{"compound": "Al1 As2 Ga5 P4", "space_group": "P3m1, #156", "system": "Pb_Ga (site 3 of 5), 1 in 15", "method": "GGA-PBE", "lattice constant a [Å]": 3.978, "lattice constant c [Å]": 19.82, "mean distance from the doped site to its 4 nearest neighbours [Å]": 2.687, "change in volume per atom [%]": 2.461}
{"compound": "ordered PtGe₀.₅Si₀.₅", "space_group": "P2₁/m, #11", "method": "SevenNet-l3i5 (machine-learned potential)", "remark": "without LO-TO splitting", "highest zone-center phonon frequency [cm⁻¹]": 350}
{"compound": "ordered SnSe₀.₅S₀.₅", "space_group": "P4/mmm, #123", "method": "r2SCAN meta-GGA", "highest zone-centre vibration of the computed cell [cm⁻¹]": 96.78}
{"compound": "Nb1 O5 Ta1", "space_group": "Pmc2₁, #26", "system": "Mo_Ta, 1 in 4", "method": "HSEsol", "calculated widest gap near the Fermi level [eV]": 2.294, "calculated gap between filled and empty levels [eV]": 1.069, "net spin moment of the cell [μB]": 0.999, "largest spin moment on one atom [μB]": 0.730}
{"compound": "MoAl5", "space_group": "P6322", "system": "(10-10) surface, 8.5 Å film", "method": "GGA-PBEsol", "surface energy [J/m²]": 2.1}
{"compound": "Bi1 Br1 O1", "system": "two-dimensional structure", "method": "PBE0@PBE", "electron affinity [eV]": 4.3}
{"compound": "Co1 Fe1 O4", "space_group": "P2/m, #10", "method": "PBE+D3(BJ)", "lattice constant a [Å]": 4.795, "lattice constant b [Å]": 2.819, "lattice constant c [Å]": 4.872, "density [g/cm³]": 4.777, "mean distance to the nearest neighbour [Å]": 1.882, "β of the conventional cell [°]": 109.3}
{"compound": "Cr1 Mo1 O12 W2", "space_group": "Cm, #8", "method": "LDA+U", "remark": "doubtful: it includes the strain energy of another functional's geometry", "energy of mixing from WMoO6 and WCrO6 in the Pm structure [meV/atom]": 3.945}
{"compound": "beta-GaAlO₃(100)", "space_group": "C2/m, #12", "system": "5.9 Å film", "method": "GGA-PBE", "mean distance to the nearest neighbour [Å]": 1.855, "distance between the film's outermost nuclei [Å]": 4.063, "shortest distance between two atoms [Å]": 1.832}
{"compound": "Si(001)", "space_group": "C2/m, #12", "system": "17.4 Å film, hydrogen-capped", "method": "GGA-PBE", "distance between the film's outermost nuclei other than H [Å]": 16.53, "shortest distance between two atoms other than H [Å]": 2.332}
{"compound": "Al2 Mg1 O4", "space_group": "R3m, #160", "system": "Hg_Al (4-fold site), 1 in 8", "method": "GGA-PBEsol", "lattice constant a [Å]": 5.765, "lattice constant c [Å]": 14.53, "mean distance from the doped site to its 4 nearest neighbours [Å]": 2.155, "change in volume per atom [%]": 5.313}
{"compound": "ordered Hf₀.₇₅Zr₀.₂₅C", "space_group": "Cmmm, #65", "system": "V_Zr⁰, 32-atom cell", "method": "vdW-DF-C09", "density of states within about 0.4 eV of the Fermi level [states/eV per atom]": 0.271}
{"compound": "CsRbPtI6", "space_group": "F-43m", "method": "r2SCAN meta-GGA", "volume [Å³ per atom]": 42}
{"compound": "ordered Al₀.₂₅Ga₀.₇₅P", "space_group": "P-43m, #215", "system": "Sn_Ga, 1 in 12", "method": "GGA-PBE", "remark": "doubtful: it includes the strain energy of another functional's geometry", "substitution energy [eV]": 1.8}
{"compound": "In1 Sb1 Te3", "space_group": "R3m, #160", "method": "PET-OMat-S (machine-learned potential)", "remark": "doubtful: it includes the strain energy of another functional's geometry", "formation energy [eV per atom]": -0.2}
{"compound": "B2 TiRu", "system": "V_Ti⁰, 32-atom cell, Ru-rich", "method": "r2SCAN meta-GGA", "formation energy [eV]": 2.5}
{"compound": "Cd1 Mg1 O3 Zn1(010)", "space_group": "Cm, #8", "system": "5.0 Å film", "method": "HSE06@PBE", "calculated smallest direct gap [eV]": 3.245}
{"compound": "As1 P1 S6 Zr1", "space_group": "Pm, #6", "method": "GGA-PBE", "density [g/cm³]": 2.639, "mean distance to the nearest neighbour [Å]": 2.155, "lattice constant a [Å]": 7.144, "lattice constant b [Å]": 9.595, "lattice constant c [Å]": 7.149, "β of the conventional cell [°]": 90.09}
{"compound": "Al2 As2 In1 Sb1(100)", "space_group": "Imm2, #44", "system": "6.3 Å film", "method": "HSE06@PBE", "calculated smallest direct gap [eV]": 1.165}
{"compound": "rock-salt ZrC(110)", "system": "8.3 Å film", "method": "GGA-PBEsol", "mean distance to the nearest neighbour [Å]": 2.254, "distance between the film's outermost nuclei [Å]": 6.451, "shortest distance between two atoms [Å]": 2.200}
{"compound": "Mg1 Se1 Sr1 Te1(11-20)", "space_group": "R3m, #160", "system": "8.7 Å film", "method": "GGA-PBE", "surface energy [J/m²]": 0.4}
{"compound": "La3YO6", "space_group": "P3m1", "system": "(11-20) surface, 3.8 Å film", "method": "GGA-PBEsol", "ionization potential [eV]": 4.2}
{"compound": "Cd1 Cu1 Mg1 O3", "space_group": "Cm, #8", "method": "GGA-PBEsol", "volume [Å³ per atom]": 13}
{"compound": "BiSbSeTe2", "system": "sheet", "method": "r2SCAN meta-GGA", "mean electron effective mass [electron masses]": 0.11}